Simulation summary

At the TM level, Ti8C2N3 (space group No. 12) (remark: doubtful: it includes the strain energy of another functional's geometry) shows an E_f of -1.28 eV/atom.